{"formula": "ZrZn6Ba6S14", "sg": "I4/mcm, tetragonal", "xc": "r2SCAN+rVV10", "remark": "without LO-TO splitting", "highest zone-center phonon [cm⁻¹]": 450}
{"formula": "BeHgTe2", "sg": "Pna2_1, orthorhombic", "case": "absolute temperature 300 K", "xc": "r2SCAN+rVV10", "frequency below which heat is carried in 100 nm grains (50%) [cm-1]": 26, "frequency below which heat is carried in 100 nm grains (90%) [cm-1]": 102}
{"formula": "PtMgY2O6", "sg": "P2_1/c, monoclinic", "xc": "r2SCAN", "remark": "without LO-TO splitting", "highest zone-center phonon [cm⁻¹]": 661}
{"formula": "SrGe2O5", "sg": "P-1", "xc": "r2SCAN", "highest mode slope [cm-1/GPa]": 5.7, "highest mode Gruneisen parameter": 0.72, "bulk modulus [GPa]": 108}
{"formula": "HfLa2Se5", "sg": "Pnma, orthorhombic", "xc": "r2SCAN", "rms displacement at 298 K (Se, a) [Å]": 0.099, "rms displacement at 298 K (Se, b) [Å]": 0.086, "rms displacement at 298 K (Se, c) [Å]": 0.088}
{"formula": "VLa2CaO6", "sg": "P2_1/c, monoclinic", "xc": "HSE06", "electronic permittivity": 4.49, "refractive index": 2.12, "birefringence": 0.084, "reflectance below the gap": 0.129, "electronic polarisability [Å³ per formula unit]": 17.2}
{"formula": "ZnCu2SiSe3S", "sg": "Cm, monoclinic", "xc": "r2SCAN", "strongest Raman line [cm-1]": 263, "strongest Raman line percent of area": 39, "strongest Raman line efficiency [×10⁻⁹ per cm per sr]": 4000, "total Raman efficiency [×10⁻⁹ per cm per sr]": 10000, "mean electronic permittivity": 7.90}
{"formula": "Ta4CN", "sg": "C2/m, monoclinic", "xc": "r2SCAN", "mean on site force constant (Ta) [N/m]": 281, "mean on site force constant (C) [N/m]": 295, "mean on site force constant (N) [N/m]": 233}